[r2SCAN meta-GGA] orthorhombic Ti3B4 (100) in Immm, t_film = 4.5 Å: work function φ = 4.0 eV
[MACE-MPA-0+D3(BJ) (machine-learned potential)] tetragonal OsK2RbO4 in I-4m2: atomic volume = 18 Å³ per atom
[DFT (PBEsol)] rhombohedral In3VMg2S8 in R-3m, point defect Mg_i^{0}, 28-site supercell: electronic density of states near the Fermi level (within about 0.4 eV) = 0.215 states/eV per atom, spin polarization around the Fermi energy = 67.78 %, net spin magnetic moment per cell = 5.468 μ_B, maximum spin magnetic moment on a single atom = 2.129 μ_B
[SevenNet-0+D3(BJ) (machine-learned potential)] Cd2HgO3 in Cc: atomic volume = 14 Å³ per atom
[DFT (PBEsol)] Mg4IrPtSi2 in P-6m2, (11-20) surface, 6.3 Å film: work function φ = 4.1 eV
[BEEF-vdW] tetragonal Rh5Ta4 (100) in I4/mmm, t_film = 16.8 Å (remark: doubtful: it includes the strain energy of another functional's geometry): surface energy σ = 2.5 J m-2
[r2SCAN meta-GGA] cubic ordered W0.25Mo0.75 in Fm-3m, point defect Fe_Mo (next to 8 Mo), 1 of 24 replaced (remark: doubtful: the moment doesn't fit the electron count, so bands are partly filled on this k-mesh): net spin magnetic moment per cell = 3.631 μ_B, maximum spin magnetic moment on a single atom = 3.090 μ_B
[r2SCAN meta-GGA] Pb7F12Cl2 in P-6, neutral Pb vacancy (next to 7 F), 42-atom cell, from the pure elements (remark: doubtful: two programs disagree under PBEsol): ΔEf = 5.9 eV